Computed values

We ran DFT (r2SCAN) on C1 La2 Ru2 Sn2 (space group #12) and found that its cell volume per atom is 22 Å³/atom.
We ran r2SCAN+rVV10 on C17H13CuIN3S (space group #2) and found that its cell volume per atom is 11 Å³/atom.
When Al1 C2 Cr4 P1 (space group #187) is calculated with DFT (r2SCAN), the cell volume per atom is 11 Å³/atom.
We ran DFT (r2SCAN) on Rb2MgFeH6 (space group P-3m1) and found that its cell volume per atom is 15 Å³/atom.
When Ca2 Cu3 Ni1 Sn4 (space group #115) is calculated with DFT (r2SCAN), the cell volume per atom is 21 Å³/atom.
We ran DFT (r2SCAN) on NiIn4 (space group Im-3m) and found that its cell volume per atom is 23 Å³/atom.
When Al1 Cl6 K1 V1 (space group #163) is calculated with r2SCAN+U+rVV10, the cell volume per atom is 26 Å³/atom.
We ran DFT (r2SCAN) on Fe5GaGe2 (space group I4/mmm) and found that its cell volume per atom is 13 Å³/atom.
When NaCaPaO4 (space group Imma) is calculated with DFT (r2SCAN), the cell volume per atom is 17 Å³/atom.
When Cr1 Na2 Se6 V2 (space group #12) is calculated with DFT (r2SCAN), the cell volume per atom is 22 Å³/atom.
When C8H18N2NiO6 (space group #4) is calculated with r2SCAN+rVV10, the cell volume per atom is 8 Å³/atom.
We ran DFT (r2SCAN) on Ba3 O9 Pt1 Ru1 Y1 (space group #12) and found that its cell volume per atom is 15 Å³/atom.
We ran DFT (r2SCAN) on Bi1 Mg2 Pt1 (space group #123) and found that its cell volume per atom is 21 Å³/atom.
We ran r2SCAN+rVV10 on Ba1 Cl6 Pb1 Sn1 (space group #102) and found that its cell volume per atom is 34 Å³/atom.
We ran DFT (r2SCAN) on Li2NbO3 (space group C2/m) and found that its cell volume per atom is 10 Å³/atom.
When P1 Sb2 Sc3 (space group #70) is calculated with DFT (r2SCAN), the cell volume per atom is 23 Å³/atom.
When C12H16N2O4Se (space group #5) is calculated with r2SCAN+rVV10, the cell volume per atom is 10 Å³/atom.
When Sc3ZnN (space group Imma) is calculated with DFT (r2SCAN), the cell volume per atom is 17 Å³/atom.
When Br6 Mn1 Np1 Tl1 (space group #163) is calculated with r2SCAN+U+rVV10, the cell volume per atom is 35 Å³/atom.
We ran r2SCAN+U on Cu2 Mn1 O24 P6 Ti3 (space group #1) and found that its cell volume per atom is 12 Å³/atom.
We ran r2SCAN+rVV10 on Bi1 Ge1 La2 (space group #63) and found that its cell volume per atom is 32 Å³/atom.
We ran DFT (r2SCAN) on Cr6 W7 (space group #166) and found that its cell volume per atom is 14 Å³/atom.
When Sb5 Ti10 Zn1 (space group #97) is calculated with DFT (r2SCAN), the cell volume per atom is 18 Å³/atom.
We ran r2SCAN+rVV10 on Mn1 Rb6 Se4 (space group #186) and found that its cell volume per atom is 36 Å³/atom.
When C12H13CdI2N5 (space group P-1) is calculated with r2SCAN+rVV10, the cell volume per atom is 12 Å³/atom.
We ran DFT (r2SCAN) on Al1 Cu1 Nb1 (space group #107) and found that its cell volume per atom is 15 Å³/atom.
We ran r2SCAN+rVV10 on EuMg5Bi2Sb2 (space group P-3m1) and found that its cell volume per atom is 28 Å³/atom.
When Bi1 C2 Ti4 Zn1 (space group #187) is calculated with DFT (r2SCAN), the cell volume per atom is 15 Å³/atom.
When Cu1 Mg1 Pt1 Y1 (space group #216) is calculated with DFT (r2SCAN), the cell volume per atom is 18 Å³/atom.
When La3BS6 (space group Cmc21) is calculated with DFT (r2SCAN), the cell volume per atom is 25 Å³/atom.
When Gd1 P2 Rb3 S8 (space group #4) is calculated with r2SCAN+rVV10, the cell volume per atom is 26 Å³/atom.
We ran DFT (r2SCAN) on Ga3 Pt4 Sn1 Sr2 (space group #115) and found that its cell volume per atom is 21 Å³/atom.